DFT results

Zn3Al (space group I4/mmm, No. 139); DFT-HSE06; B0: 74 GPa